Calculated properties

Crystal  Symmetry  Case  Theory  Remark  Result
In3TeSeS2  P1  -  PBEsol  -  atomic volume 24.6 Å^3/atom
Au7Fe  I4/mmm  -  PBEsol  -  atomic volume 16.5 Å^3/atom
CaAlBSnO6  R3  -  PET-OMat-S (machine-learned potential)  without LO-TO splitting  ω_max(Γ) 1079 1/cm
RbAsCl4  C2  -  SevenNet-l3i5 (machine-learned potential)  doubtful: it relaxed to a cell whose proportions differ from the given one's by over 8%  B0 7 GPa
Cu2KAsO4  I222  -  PBEsol+U+D3(BJ)  -  electron effective mass m* 0.50 m₀
Sn2LiCl5  P1  ε_biax = +1% in the (001) plane  PBEsol  doubtful  electron effective mass m* 0.69 m₀
Cd4Se2STe  P1  P1-type order, 80% pairs of dissimilar atoms  LDA  -  theoretical band gap 0.30 eV
In2SbTe3  P-3m1  -  rev-vdW-DF2  -  atomic volume 31.0 Å^3/atom
Cd3PbSSe3  P3m1  -  HSE06  -  a 4.324 Å; lattice constant c 15.02 Å; theoretical density 5.553 g cm⁻³; average nearest-neighbor distance ⟨dNN⟩ 2.667 Å
In4Te2SeS  R3m  ε_biax = +2.25% in the (0001) plane  vdW-DF3-opt1  -  theoretical band gap 0.00 eV
C2H4N2Se2  P21/c  -  rMGGAC  -  theoretical direct gap Eg,dir 2.254 eV
Sc9Al3N2  P-3m1  -1.5% biaxial strain in the (0001) plane  r2SCAN  -  a 6.165 Å; lattice constant c 7.731 Å; theoretical density 3.351 g cm⁻³; average nearest-neighbor distance ⟨dNN⟩ 2.371 Å; shortest center-to-vertex distance in the Sc coordination polyhedron 2.173 Å; first-shell Sc bond distance (max.) 2.189 Å
C34H28N4  C2/m  -  BEEF-vdW  -  theoretical band gap 0.83 eV
TiNb4N5  C2/m  -  PBEsol  -  atomic volume 10.3 Å^3/atom
LuKTe2  R-3m  -  PBEsol+SOC  -  directional harmonic mean hole mass ⟨1/mh*⟩⁻¹ 0.240 m₀
Sn5Ge3O8  P4mm  P4mm-type order, 50% pairs of dissimilar atoms  SCAN  doubtful: it includes the strain energy of another functional's geometry  formation energy from the elements -1.26 eV atom⁻¹
C14H24Pb2  C2/m  -  LDA  doubtful  directional harmonic mean hole mass ⟨1/mh*⟩⁻¹ 3.550 m₀
Sn4SO7  R3  -  HSE06  -  theoretical band gap 1.48 eV
Zr2GePTe2  P-4m2  -  rev-vdW-DF2  -  formation energy from the elements -0.91 eV atom⁻¹
NiIrMnV  Pmmm  -  PBEsol  doubtful  ΘD (elastic) 497.9 K
BaAg4As2  R-3m  -  r2SCAN+rVV10  doubtful: it includes the strain energy of another functional's geometry  formation energy from the elements -0.40 eV atom⁻¹
CdPbS2  P3m1  -  GLLB-SC  -  electron effective mass m* 0.47 m₀
Al4CuCoTi2  R-3m  -  PBEsol  -  DOS near EF (about ±0.2 eV) 0.837 states/eV per atom
Cu2AgPTe4  I-42m  -  WC  -  theoretical band gap 0.00 eV
NbTaZrSb  I4/mmm  -  PBEsol  -  formation energy from the elements -0.25 eV atom⁻¹
Ni3Ba  R-3m  ε_biax = -3% in the (0001) plane  MACE-MPA-0 (machine-learned potential)  -  E_strained − E_unstrained 25.92 meV/atom; average in-plane normal stress (+ tensile, − compressive) -7.194 GPa
Fe2Co2Ni5Au3  Cm  -  HSE06  doubtful: it includes the strain energy of another functional's geometry  formation energy from the elements -0.06 eV atom⁻¹
LiBa4TaNb2O12  I4/mmm  on the lattice of LiSr4TaNb2O12  PBEsol  -  theoretical band gap 2.40 eV
TiZr4Se5  C2/m  -  PBEsol  -  DOS near EF (about ±0.2 eV) 0.536 states/eV per atom
In5Au6  C2/m  -4.5% uniaxial deformation along [100], cell otherwise fixed  r2SCAN  -  DOS near EF (about ±0.4 eV) 0.314 states/eV per atom; E_strained − E_unstrained 22.10 meV/atom; uniaxial normal stress (compression negative) -8.097 GPa
SnPbSr4S6  C2/m  -  HSE06  -  theoretical direct gap Eg,dir 2.516 eV; median optical excitation energy 5.325 eV
SnGe3Si10  R3m  +1% biaxial strain in the (0001) plane  r2SCAN  -  DOS near EF (about ±0.4 eV) 0.067 states/eV per atom; E_strained − E_unstrained 2.551 meV/atom; average in-plane normal stress (+ tensile, − compressive) 1.938 GPa